Calculations on Pb2YbCl6 (C2/m) with r2SCAN meta-GGA yield a mass density of 5.09 g/cm3, a cohesive energy of 3.50 eV per atom and a density of states at the Fermi energy of 0.46 per eV per atom.
Calculations on Ti2SiO6 (No. 136) with r2SCAN meta-GGA yield a mass density of 4.27 g/cm3 and a cohesive energy of 6.58 eV per atom.
Calculations on VCoP (No. 62) with r2SCAN meta-GGA yield a mass density of 6.85 g/cm3, an energy relative to competing phases of -151 meV/atom, a cohesive energy of 5.10 eV per atom and a density of states at the Fermi energy of 0.07 per eV per atom.
With r2SCAN+U, we obtain for FeCO3 (No. 15) a mass density of 3.93 g/cm3 and an energy relative to competing phases of -100 meV/atom. In experiments on FeCO3 (siderite, R-3c), the density is 3.89 g/cm³.
Calculations on LiNi4In (F-43m) with GGA-PBEsol yield a mass density of 7.90 g/cm3 and a density of states at the Fermi energy of 0.98 per eV per atom.
With r2SCAN meta-GGA, we obtain for LiSrGaAs2 (No. 67) a mass density of 4.69 g/cm3 and a cohesive energy of 3.27 eV per atom.
Calculations on Li3TlSnSe4 (No. 111) with r2SCAN meta-GGA yield a mass density of 3.95 g/cm3, an energy relative to competing phases of 91 meV/atom and a cohesive energy of 3.11 eV per atom.
Calculations on NbIBr3 (No. 12) with r2SCAN meta-GGA yield a mass density of 4.58 g/cm3, an energy relative to competing phases of 31 meV/atom and a cohesive energy of 3.27 eV per atom.